Q: What does DD-r²SCANH give for MgCdI₂ [No. 194]?
A: The computed Eg (direct) is 2.905 eV.

Task: estimate the PET-MAD-S 1.6 (machine-learned potential) result for Hf₄CuZnN₂ [No. 187].
Answer: Hill shear modulus 77.26 GPa, Young's modulus E in the Hill approximation 196.0 GPa, elastic stiffness c11 271.5 GPa, elastic stiffness c12 75.55 GPa, elastic stiffness c13 92.51 GPa and elastic stiffness c33 208.8 GPa

Q: What does LDA give for VAu3Cu2 [P4/mmm] (remark: not the ground state; doubtful)?
A: The ΔHf is -0.03 eV atom⁻¹.

Q: What does GGA-PBEsol give for CuTl₃Sb₂Te₂ [No. 115] (remark: without LO-TO splitting)?
A: The highest optical phonon frequency at Γ is 161 cm-1.